[DFT-r2SCAN] LaTa2Ni9 (R-3m, #166): closest Ni–Ni contact distance = 2.32 angstrom, Ta–Ni nearest-neighbor distance = 2.74 angstrom, La–Ni nearest-neighbor distance = 2.78 angstrom